{"formula": "PdPO₅H", "sg": "P1̄", "xc": "DFT (r2SCAN)", "heat of formation [eV atom⁻¹]": -1.4}
{"formula": "C₂₂H₃₂CdN₁₂O₁₀", "sg": "P1̄", "xc": "r²SCAN+rVV10", "heat of formation [eV atom⁻¹]": -0.4}
{"formula": "C₁₆H₁₅BrN₂S₂", "sg": "P1̄", "xc": "r²SCAN+rVV10", "heat of formation [eV atom⁻¹]": 0.0}
{"formula": "PaSr₂Cs₃Se₆", "sg": "C2/m", "xc": "r²SCAN+rVV10", "heat of formation [eV atom⁻¹]": -1.9}
{"formula": "PuRhZnO₆", "sg": "P3̄1c", "xc": "DFT (r2SCAN)", "heat of formation [eV atom⁻¹]": -1.8}
{"formula": "AgPd₂La₂", "sg": "P4/mbm", "xc": "DFT (r2SCAN)", "heat of formation [eV atom⁻¹]": -0.7}
{"formula": "CuY₂", "sg": "Pnma", "xc": "DFT (r2SCAN)", "heat of formation [eV atom⁻¹]": -0.2}
{"formula": "Al₃CuIr₂Zr₂Hf", "sg": "Amm2", "xc": "DFT (r2SCAN)", "heat of formation [eV atom⁻¹]": -0.8}
{"formula": "Bi₂BeFr₄", "sg": "R3̄m", "xc": "r²SCAN+rVV10", "heat of formation [eV atom⁻¹]": -0.4}
{"formula": "MoTmO₄", "sg": "C2/c", "xc": "r²SCAN+U", "heat of formation [eV atom⁻¹]": -3.0}
{"formula": "Nb₄GeC₂", "sg": "Cmcm", "xc": "DFT (r2SCAN)", "heat of formation [eV atom⁻¹]": -0.6}
{"formula": "MgYCa₂S₄", "sg": "P2/m", "xc": "DFT (r2SCAN)", "heat of formation [eV atom⁻¹]": -2.2}
{"formula": "Y₄SiTeSe₂", "sg": "P2/m", "xc": "r²SCAN+rVV10", "heat of formation [eV atom⁻¹]": -1.7}
{"formula": "GaAgBa₃", "sg": "C2/m", "xc": "DFT (r2SCAN)", "heat of formation [eV atom⁻¹]": -0.3}
{"formula": "RuTeSe", "sg": "Fdd2", "xc": "DFT (r2SCAN)", "heat of formation [eV atom⁻¹]": -0.4}
{"formula": "CrFeF₅", "sg": "P1̄", "xc": "r²SCAN+U", "heat of formation [eV atom⁻¹]": -2.8}
{"formula": "Ir₂Mg₃P₂", "sg": "Cmcm", "xc": "DFT (r2SCAN)", "heat of formation [eV atom⁻¹]": -0.7}
{"formula": "ThAc₃Rb₃Se₈", "sg": "R3̄m", "xc": "r²SCAN+rVV10", "heat of formation [eV atom⁻¹]": -2.1}
{"formula": "NpNiAc₂O₈", "sg": "P1̄", "xc": "r²SCAN+U", "heat of formation [eV atom⁻¹]": -2.8}
{"formula": "C₈H₁₆CdCl₄N₆O₂", "sg": "P1̄", "xc": "r²SCAN+rVV10", "heat of formation [eV atom⁻¹]": -0.5}
{"formula": "MnBaP₂Se₈", "sg": "P3̄", "xc": "r²SCAN+rVV10", "heat of formation [eV atom⁻¹]": -0.6}
{"formula": "MnAgCa₂Cl₈", "sg": "P2/m", "xc": "r²SCAN+U+rVV10", "heat of formation [eV atom⁻¹]": -1.8}
{"formula": "Fe₃MnSi₄", "sg": "R3", "xc": "DFT (r2SCAN)", "heat of formation [eV atom⁻¹]": -0.3}
{"formula": "LuNH₃Br₃", "sg": "P1̄", "xc": "r²SCAN+rVV10", "heat of formation [eV atom⁻¹]": -1.3}